{"compound": "Zn6In2N", "space_group": "Fm-3m", "method": "PET-OMat-S (machine-learned potential)", "longitudinal sound speed in the polycrystalline material [km/s]": 3.109, "aggregate shear-wave velocity V_S [km/s]": 0.975, "Debye characteristic temperature from elastic data [K]": 129.9}
{"compound": "Ca4Ru3IrGa2Si2", "space_group": "Fmm2", "method": "DFT-PBEsol", "longitudinal sound speed in the polycrystalline material [km/s]": 4.356, "aggregate shear-wave velocity V_S [km/s]": 2.489, "Debye characteristic temperature from elastic data [K]": 302.2}
{"compound": "Sc4Pt4BiSb3", "space_group": "P-43m", "method": "DFT-PBEsol", "longitudinal sound speed in the polycrystalline material [km/s]": 4.438, "aggregate shear-wave velocity V_S [km/s]": 2.369, "Debye characteristic temperature from elastic data [K]": 284.3}
{"compound": "ordered Mg0.5Zn0.5BeSe2", "space_group": "I-4", "method": "DFT-PBEsol", "longitudinal sound speed in the polycrystalline material [km/s]": 5.007, "aggregate shear-wave velocity V_S [km/s]": 2.714, "Debye characteristic temperature from elastic data [K]": 331.0}